Simulation summary

Within DFT (LDA), BiInO4 (Cmmm) (-1.5% biaxial strain in the (001) plane) is found to have an energy relative to the unstrained structure of 4.664 meV/atom and a ⟨σ_∥⟩ (tension positive) of -3.552 GPa.
Within DFT-r2SCAN, PtRuSc2 (P4/mmm) (+3% biaxial strain in the (100) plane, other dimensions held) is found to have an energy relative to the unstrained structure of 32.05 meV/atom and a ⟨σ_∥⟩ (tension positive) of 9.686 GPa.